First-principles data

[DFT-r2SCAN] indium gallium antimonide (In2GaSb3) (P2_1, no. 4), neutral interstitial O, 24-site supercell, all Δμ = 0 relative to the elemental phases: E_f = -1.5 eV
[DFT-PBEsol] BaAuAl6 intermetallic (P4/mmm, no. 123), neutral Au-on-Al antisite defect (5-fold site), 32-site supercell, all Δμ = 0 relative to the elemental phases: E_f = -1.2 eV
[DFT-r2SCAN] Sn7GeSi6 (R3m, no. 160), Pb incorporated on the Sn sublattice (site 6 of 7), on 1 of 21 sublattice sites: lattice parameter along the a axis = 4.250 angstrom, unit cell dimension c = 73.83 angstrom, doped-site bond distance d_avg, averaged over the 4 nearest neighbours = 2.752 angstrom, change in cell volume per atom = 0.309 %
[r²SCAN+SOC] ordered W0.5Mo0.5 (Fd-3m, no. 227), (111) facet, 3.6-Å-thick slab: work function φ = 4.2 eV
[DFT-r2SCAN] In6GaAsP2Sb4 (Cm): mean interatomic distance between arsenic and its 4 nearest neighbouring atoms = 2.625 angstrom, mean interatomic distance between phosphorus and its 4 nearest neighbouring atoms = 2.584 angstrom
[DFT-PBEsol] yttrium scandium indium nitride (Y3ScIn4N8) (Cm, no. 8), neutral N vacancy (next to 4 In and 2 Y), 32-site supercell, all Δμ = 0 relative to the elemental phases: E_f = 1.9 eV
[vdW-DF-C09] MgPb2I6 (C2/m), sheet, 2 layers: E_vac − E_VBM = 6.2 eV
[PET-MAD-S 1.6 (machine-learned potential)] ordered Si0.5Ge0.1Sn0.4 (I-4m2, no. 119), B incorporated on the Si sublattice (site 3 of 3), on 1 of 15 sublattice sites: substitutional energy = 1.0 eV